DFT results

RPBE gives a single adatom of Ru on Co(0001) with one quarter of its top-layer sites taken by Ni (remark: the added element's arrangement is assumed) a d_min(adatom–Co) at the saddle point of the lowest-energy hopping path of 2.30 angstrom, a saddle-point height over the outermost atom of the clean surface, lowest-energy hopping path of 1.81 angstrom, a net Bader charge at the saddle point of the lowest-energy hopping path of -0.08 e and an absolute value of the Hirshfeld-projected spin moment on the adatom, easiest-hop TS of 2.20 μ_B.